orthorhombic Y3BiO4Se2 (Amm2, #38) by r²SCAN+rVV10 => orientationally averaged effective hole mass (harmonic average) 0.642 m_e
Ba2PbTiO6 (Fm-3m) by PBE => orientationally averaged effective hole mass (harmonic average) 1.151 m_e
orthorhombic Li2AgAuPd2O4 (Pmm2, #25), +2% (100) biaxial strain, out-of-plane dimension fixed by PBE (remark: doubtful: the gap is so narrow that the bands may be inverted) => orientationally averaged effective hole mass (harmonic average) 0.530 m_e
NiBi2HfO6 (R3) by PBE+U (remark: doubtful) => orientationally averaged effective hole mass (harmonic average) 1.429 m_e
cubic BSb (F-43m, #216) by PBE => orientationally averaged effective hole mass (harmonic average) 0.205 m_e
33R-SiC (R3m), -1% uniaxial strain along [1-100] by PBE => orientationally averaged effective hole mass (harmonic average) 0.674 m_e, strain energy 1.520 meV/atom, uniaxial stress σ (positive in tension) -4.631 GPa; vs experiment: unstrained SiC (α, hexagonal, P63mc): hole mass 1 m_e
trigonal CaB2I8 (P-3m1, #164) by vdW-DF => orientationally averaged effective hole mass (harmonic average) 1.157 m_e
galena (PbS) (Fm-3m, #225), +1.6% [001] uniaxial strain by r²SCAN => orientationally averaged effective hole mass (harmonic average) 0.148 m_e, strain energy 2.535 meV/atom, uniaxial stress σ (positive in tension) 1.962 GPa; vs experiment: unstrained PbS (halite, Fm-3m): hole mass 0.1 m_e (density-of-states)
tetragonal Na2HgO2 (I4/mmm, #139) by WC (remark: doubtful) => orientationally averaged effective hole mass (harmonic average) 1.905 m_e
monoclinic ordered Hf0.25Ti0.75O2 (P2, #3), (001) in-plane biaxial strain of +2% by PBEsol => orientationally averaged effective hole mass (harmonic average) 1.685 m_e, strain energy 8.201 meV/atom, average in-plane stress (tensile positive) 6.286 GPa
WSSe, 2D sheet, +1% uniaxial strain along the shortest lattice vector by vdW-DF-C09 => orientationally averaged effective hole mass (harmonic average) 0.465 m_e, strain energy 1.160 meV/atom, σ2D (uniaxial, tensile positive) 1.213 N/m
trigonal MgZn3S2Se2 (P3m1, #156), external pressure of 4 GPa by PBEsol => orientationally averaged effective hole mass (harmonic average) 0.345 m_e